{"formula": "ottemannite Sn2S3", "xc": "HSE06+D3", "computed band gap [eV]": 1.1, "experiment": "band gap = 1.1 eV"}
{"formula": "AgBiP2Se6", "sg": "R-3", "xc": "r2SCAN meta-GGA", "electronic dielectric permittivity ε_el (r2SCAN meta-GGA)": 9.01}
{"formula": "Co16GeO3(CO3)15", "sg": "R32", "xc": "r2SCAN+U", "magnetization M [Bohr magnetons per atom]": 0.0}
{"formula": "Zn3BeO4", "sg": "Pmn2_1", "xc": "HSE06 hybrid DFT", "computed band gap [eV]": 3.5}
{"formula": "TbP", "sg": "Fm-3m", "xc": "r2SCAN meta-GGA", "ρ_calc [g/cc]": 6.82, "energy above the convex hull of competing phases [meV/atom]": -269, "Fermi-level density of states [per eV per atom]": 0.08}
{"formula": "Y3Au3Bi4", "sg": "I-43d", "xc": "r2SCAN meta-GGA", "atomic volume [Å³/atom]": 26}
{"formula": "Ag16Hg8Ge7IrO32", "sg": "P1", "xc": "r2SCAN meta-GGA", "atomic volume [Å³/atom]": 15}
{"formula": "Nb3C", "sg": "Pmmn", "case": "(100) surface", "xc": "r2SCAN meta-GGA", "remark": "on (100), with the saddle 0.80 eV below the gas", "E_a(H2O(g) dissociative adsorption, r2SCAN) [eV]": 0.00}
{"formula": "UNi2Ge2", "sg": "I4/mmm", "xc": "r2SCAN+rVV10", "highest magnetic moment on any atom [Bohr magnetons]": 2.32, "μ_0M [T]": 0.00, "magnitude of the spin polarization at the Fermi level [%]": 0.00, "magnetic energy difference ΔE = E_other − E_FM (lowest-energy other order) [meV per magnetic atom]": -109}
{"formula": "Zr2TaTe6", "sg": "C2/m", "xc": "rev-vdW-DF2", "atomic volume [Å³/atom]": 29}
{"formula": "KAu2Cd4", "sg": "P42/mnm", "xc": "r2SCAN meta-GGA", "computed band gap [eV]": 0.0}
{"formula": "NbRuB", "sg": "Pmma", "xc": "r2SCAN+rVV10", "K_0 [GPa]": 294}
{"formula": "Ba3Sc4O9", "sg": "R-3m", "case": "interstitial Mg", "xc": "the study of a defect (r2SCAN, against HSE06's band edges)", "defect formation energy (DFE) with E_F at the center of the band gap, under defect-favoring growth conditions [eV]": 1.17, "energy to form the interstitial from its elemental reservoir at a mid-gap Fermi level [eV]": 1.06}
{"formula": "YSc5N6", "sg": "C2/m", "xc": "HSE06 hybrid DFT", "computed minimum vertical gap between the valence and conduction bands [eV]": 1.85, "computed band gap with SOC [eV]": 0.94}
{"formula": "CaMg6Zn2", "sg": "P-31m", "xc": "r2SCAN meta-GGA", "heat of formation [eV/atom]": 0.0}
{"formula": "RbNb4O6", "sg": "P4/mmm", "case": "neutral vacancy on the O sublattice", "xc": "r2SCAN meta-GGA", "change in net magnetic moment per vacancy [Bohr magnetons]": 0.63}